First-principles data

At the DFT (PBEsol) level, Rb2In2PoTe in P-1 shows an energy of mixing ΔE_mix (reference states: RbInPo and RbInTe, both in space group Cmcm) of 1.537 meV/atom.